crystal  symmetry  theory  B_0 [GPa]  experimental value
Ir4TiSc3  P4/mmm, no. 123  DFT-PBEsol  188  -
PdFe2B2  P4/mbm, no. 127  DFT-r2SCAN  215  -
NiIr4  I4/m, no. 87  DFT-PBEsol  356  -
Al2Ni2TaTiSi2  Pmm2, no. 25  DFT-PBEsol  154  -
Al3In2P4Sb  Cm, no. 8  PET-OMat-S (machine-learned potential)  64  -
MoW3Ta  Fmm2, no. 42  DFT-r2SCAN  285  -
TiCo6Si6  P6/mmm  MACE-MPA-0 (machine-learned potential)  196  -
Ga2Au5Ge2  C2/m, no. 12  PET-OMAD-S (machine-learned potential)  81  -
Cd2Mg2KAs3  R-3m, no. 166  PET-MAD-S 1.6 (machine-learned potential)  40  -
ZnCd4S4Se  R3m, no. 160  PET-MAD-S 1.6 (machine-learned potential)  60  -
Ti4N4SO  Cm  SevenNet-0 (machine-learned potential)  42  -
HgCdOSe  Pca2_1, no. 29  DFT-PBEsol  61  -
BaAs3  C2/m  DFT-PBEsol  40  -
Th3NpO4Se4  I4mm  MACE-MPA-0 (machine-learned potential)  114  -
Ni2PdSi2  P4/mbm, no. 127  DFT-HSE06  202  -
SnZnAgNaS4  I-4, no. 82  DFT-PBEsol  51  -
Ga2SiS  I-42d, no. 122  PET-OMat-S (machine-learned potential)  60  -
Cd8TeSe4S3  Cm, no. 8  SevenNet-l3i5 (machine-learned potential)  47  -
Sr2Sn3O8  C2/m  DFT-PBEsol  109  -
Ag2La4HgSn  Pmmm  DFT-PBEsol  57  -
CuAg9  C2/m, no. 12  DFT-PBEsol  123  -
GdPd2Ga2Si  Cmmm  DFT-PBEsol  131  -
CdSiP2  I-42d  DFT-PBEsol  83  bulk modulus 97 GPa (chalcopyrite)
Zr3Hf2InN4  C2/m, no. 12  PET-MAD-S 1.6 (machine-learned potential)  165  -
Co2SrGeN  Cmcm, no. 63  DFT-PBEsol  133  -
PtV8  I4/mmm, no. 139  DFT-PBEsol  216  -
GaCoGe  P4/nmm, no. 129  SevenNet-0 (machine-learned potential)  123  -
AuV4AsN2  P-6m2, no. 187  DFT-PBEsol  222  -
In2TeS  Pmn2_1, no. 31  PET-MAD-S 1.6+D3(BJ) (machine-learned potential)  30  -
CuMnZr2  P4/mmm, no. 123  DFT-PBEsol  145  -
RbCsI2Cl12  R-3m, no. 166  DFT-PBEsol  8  -
ZnAgSrSi2  I-4m2, no. 119  MACE-MPA-0 (machine-learned potential)  62  -